First-principles data

Ag3BiSe4 in Amm2, #38 by HSE06 (remark: doubtful: it includes the strain energy of another functional's geometry) → E − E(I-42m ordering) 31.34 meV atom⁻¹